First-principles data

Rb2InBiBr5Cl (No. 1) was studied in HSE06 hybrid DFT, where its formation energy equals -1.33 eV/atom.